Simulation summary

Within r2SCAN+rVV10, InAtBr2 in C2/m is found to have an electron band mass of 0.33 mₑ.
Within r²SCAN, Y2GaS in Cmcm is found to have a mean Y Bader volume of 16.7 Å^3, a mean Ga Bader volume of 28.0 Å^3 and a mean S Bader volume of 28.6 Å^3.
Within r²SCAN, LaRhAuAl2 in P4/nmm is found to have a nearest-neighbour bond length d(Rh–Al) of 2.47 Å, a nearest-neighbour bond length d(Au–Al) of 2.60 Å and a nearest-neighbour bond length d(La–Rh) of 3.29 Å.
Within r²SCAN, Zr3IrCu2 in Cmmm is found to have an incompressibility of 142 GPa.
Within r²SCAN, Nb2PtAu in I4/mmm is found to have a R(450 nm) of 49 %, a R(550 nm) of 59 %, a R(633 nm) of 65 % and a R(650 nm) of 66 %.
Mg30NiAlO32 in P4/mmm was studied in r2SCAN+U, where its density-of-states mass of conduction electrons equals 0.28 mₑ, its CB effective density of states at 300 K equals 3.7e+18 per cm³, its energy of the next same-spin conduction band above the lowest conduction band equals 1.50 eV, its absolute energy difference between the majority- and minority-spin conduction band edges equals 0.03 eV, its hole effective mass equals 49 mₑ and its valence band DOS mass equals 10 mₑ.
Within r2SCAN+rVV10, Cu2MnSnTe3S in Cm is found to have a mean Cu Bader volume of 16.1 Å^3, a mean Mn Bader volume of 16.3 Å^3, a mean Sn Bader volume of 24.3 Å^3, a mean Te Bader volume of 37.3 Å^3 and a mean S Bader volume of 26.4 Å^3.
Ca2NiO3Br in P4/nmm was studied in r2SCAN+U+rVV10, where its magnetic moment on the nickel atom equals 1.08 μ_B.
Within r2SCAN + spin-orbit coupling, LiInSnO4 in Imma is found to have a valence-band spin splitting of 0.00 meV, a valence-band spin-splitting constant of 0.00 eV Å, a conduction band spin-splitting energy of 0.00 meV and a linear spin-splitting coefficient of the conduction band of 0.00 eV Å.
KAg3HfS4 in P-43m was studied in r2SCAN+rVV10, where its K-site V_zz equals 0.00 ×10²¹ V/m², its Ag-site V_zz equals -3.89 ×10²¹ V/m², its quadrupole asymmetry parameter for silver equals 0.00, its Hf-site V_zz equals 0.00 ×10²¹ V/m², its S-site V_zz equals -5.76 ×10²¹ V/m² and its quadrupole asymmetry parameter for sulfur equals 0.00.
Within r²SCAN, manganese(II) hexacyanoosmate(II) (Mn2Os(CN)6) in P-31m is found to have an electron band mass of 0.98 mₑ.
Within r²SCAN, Zr5SbAs2 in I4/mcm is found to have a mean Zr Bader volume of 17.3 Å^3, a mean Sb Bader volume of 30.8 Å^3 and a mean As Bader volume of 23.0 Å^3.